crystal & symmetry & functional & remark & highest zone-center phonon frequency [cm-1] \\
\hline
ScBi₂SbTe₆ & #8 & PET-MAD-S 1.6+D3(BJ) (machine-learned potential) & without LO-TO splitting & 212 \\
ordered Hf₀.₅Ti₀.₅N & #12 & PET-MAD-S 1.6 (machine-learned potential) & without LO-TO splitting & 603 \\